* Fe12Mo2Ti3Zr [P-62m, No. 189]: DFT-r2SCAN formation energy per atom -0.07 eV per atom